Calculated properties

## SnCu2Au (space group Pmmn)
PBEsol results
density of states within about 0.2 eV of the Fermi energy: 0.255 states/eV per atom

## AuPd3 (space group I4/mmm)
LDA results
density of states within about 0.2 eV of the Fermi energy: 1.434 states/eV per atom

## Rh2ThSi2 (space group I4/mmm), +2.4% (100) biaxial strain
PBEsol+SOC results
density of states within about 0.2 eV of the Fermi energy: 0.545 states/eV per atom

## Al3Ba3SiGe2 (space group R32), +4.5% (0001) biaxial strain
LDA results
density of states within about 0.2 eV of the Fermi energy: 0.633 states/eV per atom

## hcp metallic silver (space group P63/mmc), -0.75% (11-20) biaxial strain
r²SCAN results
density of states within about 0.2 eV of the Fermi energy: 0.275 states/eV per atom
average electron speed at the Fermi level: 13.74 10⁵ m/s

## Cu3Pd2 (space group P4/mmm), [110]–[001] shear strain: +2.25%
LDA results
remark: doubtful
density of states within about 0.2 eV of the Fermi energy: 0.402 states/eV per atom

## Sc4COCl4, ultrathin sheet
PBE results
density of states within about 0.2 eV of the Fermi energy: 0.304 states/eV per atom

## ReWS2Se2 (space group P-6m2)
PBEsol results
density of states within about 0.2 eV of the Fermi energy: 0.364 states/eV per atom

## Ni2CaGe2 (space group I4/mmm)
PBEsol results
density of states within about 0.2 eV of the Fermi energy: 0.613 states/eV per atom
direction-averaged ωp: 5.312 eV
basal-plane Drude plasma energy ħω_p: 5.305 eV
c-axis Drude plasma frequency: 5.327 eV
direction-averaged ρλ: 9.553 10⁻¹⁶ Ω m²
in-plane ρλ product: 8.935 10⁻¹⁶ Ω m²

## ReVS2Te2 (space group P-6m2), +0.75% (0001) biaxial strain
r2SCAN+rVV10 results
density of states within about 0.2 eV of the Fermi energy: 0.557 states/eV per atom

## Pt4ZrY (space group F-43m), under 5 GPa
optB86b-vdW results
density of states within about 0.2 eV of the Fermi energy: 0.611 states/eV per atom

## Zr3Se5Te (space group P3m1)
PBE+D3(BJ) results
remark: doubtful
density of states within about 0.2 eV of the Fermi energy: 0.164 states/eV per atom

## delafossite PdCoO2 (space group R-3m), at 6 GPa
optB88-vdW results
density of states within about 0.2 eV of the Fermi energy: 0.172 states/eV per atom
average electron speed at the Fermi level: 4.927 10⁵ m/s

## WHfCN (space group P4/mmm), constrained to the HfNbCN lattice
PBE results
density of states within about 0.2 eV of the Fermi energy: 0.444 states/eV per atom
average electron speed at the Fermi level: 6.816 10⁵ m/s

## CuRuLa2Sb4 (space group P-4m2), -1% (100) biaxial strain
PBEsol results
density of states within about 0.2 eV of the Fermi energy: 0.724 states/eV per atom
maximum spin magnetic moment on a single atom: 0.000 Bohr magnetons

## NiFeB2 (space group Amm2), -1.5% (001) biaxial strain
TPSS results
density of states within about 0.2 eV of the Fermi energy: 0.311 states/eV per atom
average electron speed at the Fermi level: 4.141 10⁵ m/s
spin polarization ratio near the Fermi energy: 17.48 %
maximum spin magnetic moment on a single atom: 1.224 Bohr magnetons

## Sb3GaAs4 (space group P3m1), at 3 GPa
PBE results
density of states within about 0.2 eV of the Fermi energy: 0.327 states/eV per atom

## InCo2ZrSc (space group Cmmm), under 7.5 GPa
PBE results
density of states within about 0.2 eV of the Fermi energy: 1.004 states/eV per atom

## Zr3Mg (space group Pm-3m)
PBEsol+SOC results
density of states within about 0.2 eV of the Fermi energy: 1.039 states/eV per atom
average electron speed at the Fermi level: 2.599 10⁵ m/s

## PbGe2C (space group P-6m2)
PBE results
density of states within about 0.2 eV of the Fermi energy: 0.141 states/eV per atom

## TaFeSr2O6 (space group P4/mmm)
WC results
density of states within about 0.2 eV of the Fermi energy: 0.256 states/eV per atom
spin polarization ratio near the Fermi energy: -45.43 %
maximum spin magnetic moment on a single atom: 3.316 Bohr magnetons

## NiMnP2 (space group P-3m1), constrained to the MnNiAs2 lattice
PBE results
density of states within about 0.2 eV of the Fermi energy: 0.616 states/eV per atom
spin polarization ratio near the Fermi energy: -22.12 %
maximum spin magnetic moment on a single atom: 2.746 Bohr magnetons

## NiAs-type palladium monoantimonide, +4.5% (10-10) biaxial strain
revTPSS results
density of states within about 0.2 eV of the Fermi energy: 0.471 states/eV per atom
energy relative to the unstrained structure: 27.45 meV atom⁻¹
average in-plane stress (tensile positive): 4.792 GPa

## WHfTaC3 (space group I4mm)
r²SCAN results
density of states within about 0.2 eV of the Fermi energy: 0.326 states/eV per atom